bare monoclinic HfO2(-111), band of the antisymmetric Hf-O stretch of O bonded to three Hf (mixed with the skeletal bend at Hf bonded to seven O; one mode per cell) at the reacting site after the step HfCl4 → HfCl3* + Cl*, 1.3 nm² cell; r²SCAN+rVV10 (remark: such values missed their lab check in r2SCAN+rVV10; the product may have lower forms); wave number (harmonic) 698 cm^-1
Si, In_Si-C_i, charge -1, Cs symmetry, local vibrational mode: the highest of 3; HSE06 at r²SCAN's lattice; harmonic frequency calculated in the 64-atom host supercell with one k-point 1127 cm^-1
(101) surface of α-cristobalite SiO2 with 4.9 Q³ silanols/nm², band of the Si-O stretch of OH bonded to Mo and Si (mixed with the motion of the slab's own bonds; one mode per cell) at the reacting site after the step Mo(CO)6 → Mo(CO)5* + CO, 1.6 nm² surface cell; rev-vdW-DF2 (remark: such values missed their lab check in r2SCAN+rVV10; the product may have lower forms); wave number (harmonic) 856 cm^-1
β-Si3N4, Al_Si-H_i, charge 0, C1 symmetry, local vibrational mode: the 3rd highest of 5, a bend or wag of H across its bond to N; PBEsol at r²SCAN's lattice; wave number within the harmonic approximation 1210 cm^-1
hydroxylated α-Al2O3(0001) slab bearing 5.1 terminal and 5.1 bridged OH per square nanometer of surface, band of the Al-O stretch of OH bonded to Al (mixed with the motion of the slab's own bonds; 7 modes per cell), 1.4 nm² surface cell; r²SCAN+rVV10 (remark: such values missed their lab check in r2SCAN+rVV10); intensity-weighted mean harmonic frequency 877 cm^-1; harmonic wavenumber ν̃ of the deuterated analogue (D instead of H) 891 cm^-1